Simulation summary

reaction Ta(N(CH3)2)2* + H* → Ta(N(CH3)2)* + HN(CH3)2* on Si-terminated TaSi2(10-12) | optB88-vdW//rev-vdW-DF2 (remark: the same calculation in rev-vdW-DF2 missed its lab check) | transition-state energy relative to the separately adsorbed reactants 1.25 eV
N₂H₄* + O* → NH₂NH* + OH* on Ru(101̄5) | r²SCAN+rVV10//rev-vdW-DF2 (remark: the same calculation in rev-vdW-DF2 missed its lab check; the barrier may be too low, as DFT didn't follow the whole path) | transition-state energy relative to the separately adsorbed reactants 0.76 eV
reaction 2 NH* → NH2* + N* on N/Ti-terminated TiN(100) | RPBE//rev-vdW-DF2 | transition-state energy relative to the separately adsorbed reactants 1.52 eV
reaction H2* + Br* → HBr* + H* on Al-terminated γ-TiAl(110) | optB88-vdW//rev-vdW-DF2 (remark: the same calculation in rev-vdW-DF2 missed its lab check; only an estimate, as no saddle converged) | transition-state energy relative to the separately adsorbed reactants 1.52 eV
surface reaction TaF₅(ads) + H(ads) → TaF₄(ads) + HF(ads) on N-terminated ε-TaN(101̄1) | rev-vdW-DF2 (remark: this method missed its lab check; a lower path, on which other bonds change too, may exist; only an estimate, as no saddle converged; a reactant or product has no intact minimum) | transition-state energy relative to the separately adsorbed reactants 2.94 eV
the reaction NH3* + F* → NH2* + HF* on Mo(110) precovered with 7.1 F per nm², 1.12 nm² cell | RPBE//rev-vdW-DF2 (remark: the layer rearranges into a higher form than its reference, and a lower one may exist) | transition-state energy relative to the separately adsorbed reactants 0.99 eV | ΔΔE_TS (covered − clean, each vs. gas phase) 0.56 eV
the reaction TiCl4* + H* → TiCl3* + HCl* on Al-terminated Al3Ti(110) | optB88-vdW//rev-vdW-DF2 (remark: the same calculation in rev-vdW-DF2 missed its lab check) | transition-state energy relative to the separately adsorbed reactants 1.92 eV
surface reaction Al(CH₃)₃* + ScI₃* ⟶ Al(CH₃)₃I* + ScI₂* on the Al/Sc-terminated Al₃Sc(111) slab | optB88-vdW//rev-vdW-DF2 (remark: the same calculation in rev-vdW-DF2 missed its lab check; the saddle is only one stage's, and another may be higher; DFT didn't follow the whole path; the top lies below the separated reactants or products) | transition-state energy relative to the separately adsorbed reactants 0.73 eV
surface reaction Al(CH₃)₂Cl* + RhCl(CO)₂* ⟶ Al(CH₃)₂Cl₂* + Rh(CO)₂* on the Al/Rh-terminated RhAl(110) slab | r²SCAN+rVV10//rev-vdW-DF2 (remark: the same calculation in rev-vdW-DF2 missed its lab check; close to its periodic image, so may depend on the cell's size; only an estimate, as no saddle converged; further bonds break past the saddle) | transition-state energy relative to the separately adsorbed reactants 0.71 eV
reaction Pt(CH3)2(cod)* + H* → Pt(CH3)(cod)* + CH4* on Si-terminated PtSi(011) (axes b < a < c), cod: 1,5-cyclooctadiene | RPBE//rev-vdW-DF2 | transition-state energy relative to the separately adsorbed reactants 0.97 eV
reaction Ir(C2H4)2(acac)* + O* → Ir(C2H4)2* + CH3C(O)2CHC(CH3)O* on Ir(211), acac: acetylacetonate | optB88-vdW//rev-vdW-DF2 (remark: the same calculation in rev-vdW-DF2 missed its lab check; only an estimate, as no saddle converged) | transition-state energy relative to the separately adsorbed reactants 2.26 eV
Langmuir–Hinshelwood step Si₃H₈* + F* → SiH₃SiH₂SiH₂* + HF* on the Si termination of RhSi(011) (structure type MnP, lattice constants b < a < c) | r²SCAN+rVV10//rev-vdW-DF2 (remark: the same calculation in rev-vdW-DF2 missed its lab check; only an estimate, as no saddle converged) | transition-state energy relative to the separately adsorbed reactants 1.61 eV